{"formula": "FeI2Br", "sg": "Imm2, no. 44", "xc": "r2SCAN+U+rVV10 shifted to the HSE06 gap", "index of refraction for a-polarized light (589 nm)": 3.54, "refractive index along the b axis at 589 nm": 3.10, "refractive index n in the crystallographic c direction at λ = 589 nm": 2.70}
{"formula": "B2AsP", "sg": "I-42d", "xc": "r2SCAN shifted to the HSE06 gap", "ordinary-ray index of refraction at a wavelength of 589 nm": 3.08, "refractive index n in the crystallographic c direction at λ = 589 nm": 3.07}
{"formula": "Au2Cl3", "sg": "Fdd2, no. 43", "xc": "r2SCAN+rVV10 shifted to the HSE06 gap", "index of refraction for a-polarized light (589 nm)": 3.07, "refractive index along the b axis at 589 nm": 2.03, "refractive index n in the crystallographic c direction at λ = 589 nm": 2.80}
{"formula": "Sc2Zn2O5", "sg": "R3m, no. 160", "xc": "r2SCAN shifted to the HSE06 gap", "ordinary-ray index of refraction at a wavelength of 589 nm": 1.99, "refractive index n in the crystallographic c direction at λ = 589 nm": 1.95}
{"formula": "Au4KRb2Cs", "sg": "R-3m, no. 166", "xc": "r2SCAN shifted to the HSE06 gap", "ordinary-ray index of refraction at a wavelength of 589 nm": 3.34, "refractive index n in the crystallographic c direction at λ = 589 nm": 3.33}
{"formula": "Li4TlSbO6", "sg": "C2/m", "xc": "r2SCAN shifted to the HSE06 gap", "refractive index along the b axis at 589 nm": 1.97, "RI at 589 nm (31° from the c axis)": 2.00, "index of refraction at 589 nm along a principal axis tilted 48° from a": 2.05}
{"formula": "HfNa2Cl6", "sg": "R-3, no. 148", "xc": "r2SCAN+rVV10 shifted to the HSE06 gap", "ordinary-ray index of refraction at a wavelength of 589 nm": 1.78, "refractive index n in the crystallographic c direction at λ = 589 nm": 1.76}
{"formula": "AlCa3N3", "sg": "Cmce, no. 64", "xc": "r2SCAN shifted to the HSE06 gap", "index of refraction for a-polarized light (589 nm)": 2.33, "refractive index along the b axis at 589 nm": 2.32, "refractive index n in the crystallographic c direction at λ = 589 nm": 2.29}
{"formula": "CuVP2S6", "sg": "P1", "xc": "r2SCAN+rVV10 shifted to the HSE06 gap", "RI at 589 nm (32° from the c axis)": 2.67, "refractive index at 589 nm in a direction 27° from the b axis": 3.30, "index of refraction at 589 nm along a principal axis tilted 16° from a": 3.37}
{"formula": "RbAtF", "sg": "I4/mmm, no. 139", "xc": "r2SCAN shifted to the HSE06 gap+SOC", "ordinary-ray index of refraction at a wavelength of 589 nm": 1.79, "refractive index n in the crystallographic c direction at λ = 589 nm": 2.81}
{"formula": "Ruddlesden–Popper TiNdNaO4", "sg": "P4/nmm, no. 129", "xc": "r2SCAN shifted to the HSE06 gap", "ordinary-ray index of refraction at a wavelength of 589 nm": 2.02, "refractive index n in the crystallographic c direction at λ = 589 nm": 2.08}
{"formula": "InCuTeS", "sg": "I212121, no. 24", "xc": "r2SCAN+rVV10 shifted to the HSE06 gap", "index of refraction for a-polarized light (589 nm)": 3.57, "refractive index along the b axis at 589 nm": 3.57, "refractive index n in the crystallographic c direction at λ = 589 nm": 3.33}
{"formula": "K2AsHF6", "sg": "P1, no. 1", "xc": "r2SCAN shifted to the HSE06 gap", "index of refraction at 589 nm along a principal axis tilted 48° from a": 1.40, "index of refraction at 589 nm along a principal axis tilted 47° from a": 1.44, "RI at 589 nm (20° from the c axis)": 1.47}
{"formula": "GeIrS", "sg": "P21/c, no. 14", "xc": "r2SCAN shifted to the HSE06 gap", "RI at 589 nm (3° from the c axis)": 4.21, "refractive index at 589 nm for light polarized almost perpendicular to the bc plane": 4.43, "refractive index along the b axis at 589 nm": 4.65}
{"formula": "C24H14F12N4O8Rh2", "sg": "P-1, no. 2", "xc": "r2SCAN+rVV10 shifted to the HSE06 gap", "RI at 589 nm (34° from the c axis)": 0.00, "refractive index at 589 nm in a direction 37° from the b axis": 1.56, "index of refraction at 589 nm along a principal axis tilted 40° from a": 1.90}
{"formula": "PdKRbS2", "sg": "Imm2, no. 44", "xc": "r2SCAN+rVV10 shifted to the HSE06 gap", "index of refraction for a-polarized light (589 nm)": 2.83, "refractive index along the b axis at 589 nm": 2.42, "refractive index n in the crystallographic c direction at λ = 589 nm": 1.99}
{"formula": "SrRa2PoO6", "sg": "R-3, no. 148", "xc": "r2SCAN shifted to the HSE06 gap", "ordinary-ray index of refraction at a wavelength of 589 nm": 2.02, "refractive index n in the crystallographic c direction at λ = 589 nm": 2.01}
{"formula": "Fe2CsP5O16", "sg": "Pc, no. 7", "xc": "r2SCAN+U shifted to the HSE06 gap", "index of refraction at 589 nm along a principal axis tilted 23° from a": 1.66, "RI at 589 nm (45° from the c axis)": 1.66, "refractive index along the b axis at 589 nm": 1.68}
{"formula": "RuTlRb2Cl6", "sg": "I4/m, no. 87", "xc": "r2SCAN+rVV10 shifted to the HSE06 gap", "ordinary-ray index of refraction at a wavelength of 589 nm": 2.05, "refractive index n in the crystallographic c direction at λ = 589 nm": 2.03}
{"formula": "SrTlNaF6", "sg": "P-31c, no. 163", "xc": "r2SCAN shifted to the HSE06 gap", "ordinary-ray index of refraction at a wavelength of 589 nm": 1.49, "refractive index n in the crystallographic c direction at λ = 589 nm": 1.47}
{"formula": "VBaKF6", "sg": "P3m1, no. 156", "xc": "r2SCAN+U shifted to the HSE06 gap", "ordinary-ray index of refraction at a wavelength of 589 nm": 1.56, "refractive index n in the crystallographic c direction at λ = 589 nm": 1.53}
{"formula": "TaScCa2O6", "sg": "P21/m, no. 11", "xc": "r2SCAN shifted to the HSE06 gap", "refractive index along the b axis at 589 nm": 2.03, "RI at 589 nm (38° from the c axis)": 2.06, "index of refraction at 589 nm along a principal axis tilted 38° from a": 2.06}
{"formula": "TiLiP2O7", "sg": "P21, no. 4", "xc": "r2SCAN+U shifted to the HSE06 gap", "RI at 589 nm (42° from the c axis)": 1.64, "refractive index along the b axis at 589 nm": 1.67, "index of refraction at 589 nm along a principal axis tilted 24° from a": 1.67}
{"formula": "BiF3", "sg": "P63/mmc, no. 194", "xc": "r2SCAN shifted to the HSE06 gap+SOC", "ordinary-ray index of refraction at a wavelength of 589 nm": 1.96, "refractive index n in the crystallographic c direction at λ = 589 nm": 2.01, "experimental value": "BiF3 (cubic, Fm-3m): refractive index 1.74 (at 589 nm); BiF3 (phase not stated): refractive index 1.74 (at 589 nm)"}
{"formula": "C20H16Cl4", "sg": "P-1, no. 2", "xc": "r2SCAN+rVV10 shifted to the HSE06 gap", "index of refraction at 589 nm along a principal axis tilted 15° from a": 1.70, "RI at 589 nm (35° from the c axis)": 1.93, "refractive index at 589 nm in a direction 53° from the b axis": 1.98}
{"formula": "Nd2PrLaO4Se3", "sg": "Amm2, no. 38", "xc": "r2SCAN shifted to the HSE06 gap", "index of refraction for a-polarized light (589 nm)": 4.48, "refractive index along the b axis at 589 nm": 2.40, "refractive index n in the crystallographic c direction at λ = 589 nm": 2.31}
{"formula": "V3FeO8", "sg": "C2, no. 5", "xc": "r2SCAN+U shifted to the HSE06 gap", "RI at 589 nm (32° from the c axis)": 1.90, "refractive index along the b axis at 589 nm": 1.66, "index of refraction at 589 nm along a principal axis tilted 31° from a": 1.87}
{"formula": "C12H12Br2CdN2", "sg": "C2/c, no. 15", "xc": "r2SCAN+rVV10 shifted to the HSE06 gap", "RI at 589 nm (24° from the c axis)": 1.68, "refractive index along the b axis at 589 nm": 1.93, "index of refraction at 589 nm along a principal axis tilted 43° from a": 2.08}
{"formula": "MnIBr", "sg": "P21/c, no. 14", "xc": "r2SCAN+U+rVV10 shifted to the HSE06 gap", "refractive index at 589 nm for light polarized almost perpendicular to the bc plane": 2.09, "refractive index along the b axis at 589 nm": 2.14, "RI at 589 nm (3° from the c axis)": 2.15}
{"formula": "K3TaS4", "sg": "Pnma", "xc": "r2SCAN+rVV10 shifted to the HSE06 gap", "index of refraction for a-polarized light (589 nm)": 2.12, "refractive index along the b axis at 589 nm": 2.13, "refractive index n in the crystallographic c direction at λ = 589 nm": 2.11}
{"formula": "KCrF4", "sg": "Cmcm", "xc": "r2SCAN+U shifted to the HSE06 gap", "index of refraction for a-polarized light (589 nm)": 1.46, "refractive index along the b axis at 589 nm": 1.50, "refractive index n in the crystallographic c direction at λ = 589 nm": 1.47}
{"formula": "GdRhO3", "sg": "Pnma", "xc": "r2SCAN shifted to the HSE06 gap", "index of refraction for a-polarized light (589 nm)": 2.97, "refractive index along the b axis at 589 nm": 2.78, "refractive index n in the crystallographic c direction at λ = 589 nm": 2.86}